Computed values

Compound  Space group  System  Method  Result  experimental value
chalcopyrite cadmium germanium phosphide  -  -  DFT-r2SCAN  D$_{calc}$ 4.57 g/cm³; E$_{hull}$ (compound itself excluded from the hull) -18 meV/atom; cohesive energy of the solid 3.10 eV atom⁻¹  density = 4.48 g/cm³ (chalcopyrite)
Zr$_6$AuIn  Pm$\bar{3}$, No. 200  -  DFT-r2SCAN  D$_{calc}$ 8.28 g/cm³; E$_{hull}$ (compound itself excluded from the hull) 1 meV/atom; cohesive energy of the solid 5.33 eV atom⁻¹; density of states at the Fermi level 0.89 per eV per atom  -
TiMoRe$_2$  Fm$\bar{3}$m, No. 225  -  r2SCAN+rVV10  D$_{calc}$ 14.34 g/cm³; E$_{hull}$ (compound itself excluded from the hull) -30 meV/atom; cohesive energy of the solid 7.06 eV atom⁻¹; density of states at the Fermi level 0.32 per eV per atom  -
GdZrP  I4/mmm  -  DFT-r2SCAN  D$_{calc}$ 7.25 g/cm³; E$_{hull}$ (compound itself excluded from the hull) 39 meV/atom; cohesive energy of the solid 5.54 eV atom⁻¹; density of states at the Fermi level 0.49 per eV per atom  -
PtSnTe  P2$_1$3, No. 198  -  DFT-r2SCAN  D$_{calc}$ 10.46 g/cm³; E$_{hull}$ (compound itself excluded from the hull) 14 meV/atom; cohesive energy of the solid 4.29 eV atom⁻¹  -
PbMg$_{24}$Zn$_4$Ni$_3$O$_{32}$  I4/mmm, No. 139  -  r2SCAN+U  D$_{calc}$ 4.67 g/cm³; E$_{hull}$ (compound itself excluded from the hull) 70 meV/atom  -
La$_3$FeBr$_3$  P2$_1$/m, No. 11  -  r2SCAN+rVV10  D$_{calc}$ 5.36 g/cm³; E$_{hull}$ (compound itself excluded from the hull) 63 meV/atom; cohesive energy of the solid 4.46 eV atom⁻¹  -
Bi$_3$AsSe$_3$  P2$_1$/m, No. 11  -  DFT-r2SCAN  D$_{calc}$ 7.21 g/cm³; E$_{hull}$ (compound itself excluded from the hull) 49 meV/atom; cohesive energy of the solid 2.73 eV atom⁻¹  -
LiCu$_6$Al$_3$  P2$_1$/m, No. 11  -  DFT-r2SCAN  D$_{calc}$ 6.25 g/cm³; E$_{hull}$ (compound itself excluded from the hull) 39 meV/atom; cohesive energy of the solid 3.76 eV atom⁻¹; density of states at the Fermi level 0.25 per eV per atom  -
Hg2Cd2ZnTe5  C2  -  r2SCAN+rVV10  D$_{calc}$ 6.65 g/cm³; E$_{hull}$ (compound itself excluded from the hull) 5 meV/atom; cohesive energy of the solid 2.21 eV atom⁻¹  -
CrRh$_2$Te$_4$  C2/m, No. 12  -  DFT-r2SCAN  D$_{calc}$ 7.80 g/cm³; E$_{hull}$ (compound itself excluded from the hull) 12 meV/atom; cohesive energy of the solid 3.78 eV atom⁻¹; density of states at the Fermi level 0.33 per eV per atom  -
geversite (platinum diantimonide)  -  -  DFT-r2SCAN  D$_{calc}$ 10.59 g/cm³; E$_{hull}$ (compound itself excluded from the hull) -183 meV/atom; cohesive energy of the solid 4.12 eV atom⁻¹; density of states at the Fermi level 0.04 per eV per atom  density = 10.91 g/cm³ (geversite, from X-ray cell)
La31Cr  Pm-3m  -  DFT-PBEsol  D$_{calc}$ 6.89 g/cm³; E$_{hull}$ (compound itself excluded from the hull) 53 meV/atom; density of states at the Fermi level 1.67 per eV per atom  -
ZrPtSi  Pnma, No. 62  -  DFT-r2SCAN  D$_{calc}$ 10.64 g/cm³; E$_{hull}$ (compound itself excluded from the hull) -119 meV/atom; cohesive energy of the solid 6.58 eV atom⁻¹; density of states at the Fermi level 0.09 per eV per atom  -
Cu3Ag  P4/nmm  no spin  DFT-r2SCAN  D$_{calc}$ 9.58 g/cm³; cohesive energy of the solid 3.58 eV atom⁻¹; density of states at the Fermi level 0.291 per eV per atom  -
MgV$_2$Ru$_3$  P$\bar{3}$m1, No. 164  -  r2SCAN+rVV10  D$_{calc}$ 8.81 g/cm³; E$_{hull}$ (compound itself excluded from the hull) 29 meV/atom; cohesive energy of the solid 5.61 eV atom⁻¹; density of states at the Fermi level 0.20 per eV per atom  -
ZnTiNb2O8  C2/c  -  r2SCAN+rVV10  D$_{calc}$ 5.40 g/cm³; cohesive energy of the solid 6.44 eV atom⁻¹  -
Ir$_7$Ga  Fm$\bar{3}$m, No. 225  -  DFT-r2SCAN  D$_{calc}$ 20.71 g/cm³; E$_{hull}$ (compound itself excluded from the hull) 20 meV/atom; cohesive energy of the solid 6.68 eV atom⁻¹; density of states at the Fermi level 0.70 per eV per atom  -
Cs$_3$In$_2$Br$_7$  I4/mmm, No. 139  -  DFT-r2SCAN  D$_{calc}$ 4.17 g/cm³; E$_{hull}$ (compound itself excluded from the hull) 36 meV/atom; cohesive energy of the solid 2.85 eV atom⁻¹; density of states at the Fermi level 0.18 per eV per atom  -
Nb$_3$C$_2$  C2/m, No. 12  -  DFT-r2SCAN  D$_{calc}$ 7.67 g/cm³; cohesive energy of the solid 7.51 eV atom⁻¹; density of states at the Fermi level 0.514 per eV per atom  -
Nb8Ni2PdSb4  I-42m  -  DFT-r2SCAN  D$_{calc}$ 8.89 g/cm³; E$_{hull}$ (compound itself excluded from the hull) 33 meV/atom; cohesive energy of the solid 5.34 eV atom⁻¹; density of states at the Fermi level 0.69 per eV per atom  -
ordered Mg$_{0.5}$Zn$_{0.5}$S  P$\bar{4}$m2, No. 115  -  DFT-r2SCAN  D$_{calc}$ 3.03 g/cm³; E$_{hull}$ (compound itself excluded from the hull) 31 meV/atom; cohesive energy of the solid 3.57 eV atom⁻¹  -
fergusonite lanthanum niobate  C2/c, No. 15  -  DFT-r2SCAN  D$_{calc}$ 5.85 g/cm³; E$_{hull}$ (compound itself excluded from the hull) -84 meV/atom; cohesive energy of the solid 7.05 eV atom⁻¹  density = 5.906 g/cm³ (monoclinic, powder, X-ray density, XRD unit cell)
LaSbS3  P21/c  -  r2SCAN+rVV10  D$_{calc}$ 4.61 g/cm³; E$_{hull}$ (compound itself excluded from the hull) 36 meV/atom; cohesive energy of the solid 4.64 eV atom⁻¹  -